Simulation summary

Formula; Symmetry; System; Method; Remark; A_iso(²⁵Mg) [MHz]; Anisotropic ²⁵Mg hyperfine coupling constant b (A∥ = a + 2b) [MHz]
MgO; Fm-3m; Ti on Mg's site, charge +1, spin 1/2, about D4h symmetry, nucleus: Mg with 6 O at 2.08 to 2.13 Å, 3.0 Å from the atom with the most spin, mean of 4 alike; DD-PBE0 on HSE06 geometries; the isotropic part lacks core polarization; -0.42; -0.16
zinc blende BN; -; vacancy-Mg pair (VN–MgB), charge -1, spin 1/2, about Cs symmetry, nucleus: Mg with 3 N at 1.93 to 1.95 Å, part of the defect, 2.28 Å from the atom with the most spin; HSE06; the isotropic part lacks core polarization; 0.87; -3.07